Computed values

hydroxylated hexagonal La2O3(0001), with 10.0 OH per nm², reaction [C6H6N]* + Ru(EtCp)2 → EtCp* + [C6H6N]Ru(EtCp) (Ru(EtCp)2 = bis(ethylcyclopentadienyl)ruthenium) at a full inhibitor layer of aniline (bound by aniline + OH* → C6H6N* + H2O; 3.3 per nm²), 1.20 nm² cell, gas at 10 Pa / transition-state theory on r2SCAN+rVV10 (remark: not checked against measurements; from a constrained structure, not a true saddle; the slab has a lower form; the surface has many forms, and lower ones may exist; with estimated vibrations) / Arrhenius activation energy referenced to the adsorbed state at 250 °C 5.57 eV / log10 of the first-order pre-exponential factor for reaction of the adsorbed species in s⁻¹ at 250 °C 12.8 / base-10 logarithm of the unimolecular rate constant from the adsorbed state in s⁻¹ at 250 °C -40.9 / lg of the reactive collision probability at the surface at 250 °C -52.7
bare Ru(0001) surface, reaction [C6H9]* + RuO4 → [C6H9]O2RuO2* at a full inhibitor layer of 1-hexyne (bound by BuCCH → C6H9* + ½ H2; 6.3 per nm²), less one molecule per cell,, 1.57 nm² supercell, gas pressure 10 Pa / transition-state theory on r2SCAN+rVV10 (remark: not checked against measurements; from a constrained structure, not a true saddle; the adsorbed precursor is ionized, so this holds only at about one per cell; the rate leaves out the wait in a deeper state, so may be far too fast; the top may be a constrained point on the way into the layer; with estimated vibrations) / Arrhenius activation energy referenced to the adsorbed state at 250 °C 0.23 eV / log10 of the first-order pre-exponential factor for reaction of the adsorbed species in s⁻¹ at 250 °C 12.1 / base-10 logarithm of the unimolecular rate constant from the adsorbed state in s⁻¹ at 250 °C 9.9
hydroxylated α-cristobalite SiO2(101) (4.9 single silanols/nm²), reaction O-H* + Ru(tmm)(CO)3 → O-Ru(CO)3(tmm·H)* (Ru(tmm)(CO)3 = tricarbonyl(trimethylenemethane)ruthenium) at a full inhibitor layer of (dimethylamino)trimethylsilane (bound by SiMe3(NMe2) + H* → SiC3H9* + C2H7N; 2.5 per nm²), 1.63 nm² supercell, gas pressure 10 Pa / transition-state theory on ωB97M-V//r2SCAN+rVV10 (remark: not checked against measurements; from a constrained structure, not a true saddle; with estimated vibrations) / Arrhenius activation energy referenced to the adsorbed state at 250 °C 2.19 eV / base-10 logarithm of the unimolecular rate constant from the adsorbed state in s⁻¹ at 250 °C -8.7 / log10(k_rev/s⁻¹) at 250 °C 3.1 / log10(r_fwd / s⁻¹) per site at 250 °C, reverse reaction neglected -18.1
bare TiN(100), reaction [C6H6N]* + Ru(acac)2(CO)2 → [C6H6N]Ru(acac)2(CO)* + CO (Ru(acac)2(CO)2 = bis(acetylacetonato)dicarbonylruthenium) at a full inhibitor layer of aniline (bound by aniline → C6H6N* + ½ H2; 4.5 per nm²), less one molecule per cell,, 1.78 nm² cell, gas at 10 Pa / transition-state theory on r2SCAN+rVV10 (remark: not checked against measurements; with estimated vibrations) / Arrhenius activation energy referenced to the adsorbed state at 250 °C 2.58 eV / log10 of the first-order pre-exponential factor for reaction of the adsorbed species in s⁻¹ at 250 °C 9.7 / base-10 logarithm of the unimolecular rate constant from the adsorbed state in s⁻¹ at 250 °C -15.2 / log10(k_rev/s⁻¹) at 250 °C 6.3 / lg of the reactive collision probability at the surface at 250 °C -26.7
bare Cu(111) surface, reaction NiCp2 → C10H9Ni* + H* (by C-H scission; NiCp2 = bis(cyclopentadienyl)nickel) at a full inhibitor layer of aniline (bound by aniline → C6H6N* + ½ H2; 5.4 per nm²), less one molecule per cell,, 1.48 nm² supercell, gas pressure 10 Pa / transition-state theory on optB88-vdW//r2SCAN+rVV10 (remark: not checked against measurements; with estimated vibrations) / Arrhenius activation energy referenced to the adsorbed state at 250 °C 3.06 eV / base-10 logarithm of the unimolecular rate constant from the adsorbed state in s⁻¹ at 250 °C -16.4 / log10(k_rev/s⁻¹) at 250 °C 7.4 / lg of the reactive collision probability at the surface at 250 °C -27.1
amorphous HfO2 with 6.7 OH per nm², reaction O-[C6H12BO2]* + HfCl4 → O-HfCl3* + [C6H12BO2]Cl at a full inhibitor layer of pinacolborane (bound by HBpin + H* → BC6H12O2* + H2; 3.3 per nm²), 1.19 nm² cell, gas at 10 Pa / transition-state theory on r2SCAN+rVV10 (remark: not checked against measurements; a surface atom is drawn up, over an unknown barrier; an unconfirmed saddle; includes a rearrangement of the surface; one patch of a glass that a learned potential made; other bonds change too; the top may be a constrained point on the way into the layer; with estimated vibrations) / Arrhenius activation energy referenced to the adsorbed state at 250 °C 1.45 eV / log10 of the first-order pre-exponential factor for reaction of the adsorbed species in s⁻¹ at 250 °C 11.4 / base-10 logarithm of the unimolecular rate constant from the adsorbed state in s⁻¹ at 250 °C -2.5 / log10(k_rev/s⁻¹) at 250 °C 3.1 / lg of the reactive collision probability at the surface at 250 °C -15.9
W(110) with a (2×1) overlayer of 0.5 ML O in threefold hollow sites, reaction [C4H9S]* + Ru(EtCp)2 → EtCp* + [C4H9S]Ru(EtCp) (Ru(EtCp)2 = bis(ethylcyclopentadienyl)ruthenium) at a full inhibitor layer of butanethiol (bound by BuSH → C4H9S* + ½ H2; 5.3 per nm²), less one molecule per cell,, 1.70 nm² supercell, gas pressure 10 Pa / transition-state theory on rev-vdW-DF2//r2SCAN+rVV10 (remark: not checked against measurements; a lower path may exist; from a constrained structure, not a true saddle; the reference layer relaxed to a lower form; with estimated vibrations) / Arrhenius activation energy referenced to the adsorbed state at 250 °C 4.82 eV / base-10 logarithm of the unimolecular rate constant from the adsorbed state in s⁻¹ at 250 °C -33.0 / lg of the reactive collision probability at the surface at 250 °C -46.0
amorphous Al2O3 with 7.2 F per nm², reaction [C6H6N]H* + Ru(EtCp)2 → [C6H6N]Ru(EtCp)* + EtCpH (Ru(EtCp)2 = bis(ethylcyclopentadienyl)ruthenium) at a full inhibitor layer of aniline (bound by aniline → aniline*; 0.9 per nm²), 1.11 nm² cell, gas at 10 Pa / transition-state theory on HSE06-D3(BJ)//r2SCAN+rVV10 (remark: not checked against measurements; an unconfirmed saddle; one patch of a glass that a learned potential made; the slab has a lower form; with estimated vibrations) / Arrhenius activation energy referenced to the adsorbed state at 250 °C 2.26 eV / base-10 logarithm of the unimolecular rate constant from the adsorbed state in s⁻¹ at 250 °C -8.3 / log10(k_rev/s⁻¹) at 250 °C 8.4 / lg of the reactive collision probability at the surface at 250 °C -18.1
β-Si3N4(0001) surface terminated with 6.0 OH nm⁻² and 6.0 NH nm⁻², reaction O-H* + Si(nPr)(OMe)3 → O-Si(nPr)(OMe)2* + MeOH (Si(nPr)(OMe)3 = trimethoxy(propyl)silane), 1.50 nm² supercell, gas pressure 10 Pa / transition-state theory on rev-vdW-DF2//r2SCAN+rVV10 (remark: this method missed its lab check on sticking probabilities; a lower path may exist; the slab has a lower form) / Arrhenius activation energy referenced to the adsorbed state at 250 °C 1.10 eV / base-10 logarithm of the unimolecular rate constant from the adsorbed state in s⁻¹ at 250 °C 1.0 / log10(k_rev/s⁻¹) at 250 °C 2.5 / lg of the reactive collision probability at the surface at 250 °C -10.4
disordered RuO2 layer on Ru(0001), with 3.8 OH per nm² (a model of ruthenium's native oxide), reaction Ru(EtCp)2 → C14H17Ru* + H* (by C-H scission; Ru(EtCp)2 = bis(ethylcyclopentadienyl)ruthenium) at a full inhibitor layer of butanethiol (bound by BuSH + OH* → C4H9S* + H2O; 3.8 per nm²), less one molecule per cell,, 1.57 nm² supercell, gas pressure 10 Pa / transition-state theory on r2SCAN+rVV10 (remark: not checked against measurements; an unconfirmed saddle; its electronic state is in doubt; one patch of a glass that a learned potential made; the reference layer relaxed to a lower form; with estimated vibrations) / Arrhenius activation energy referenced to the adsorbed state at 250 °C 2.10 eV / log10 of the first-order pre-exponential factor for reaction of the adsorbed species in s⁻¹ at 250 °C 13.5 / base-10 logarithm of the unimolecular rate constant from the adsorbed state in s⁻¹ at 250 °C -6.7 / log10(k_rev/s⁻¹) at 250 °C 11.7 / log10(r_fwd / s⁻¹) per site at 250 °C, reverse reaction neglected -13.1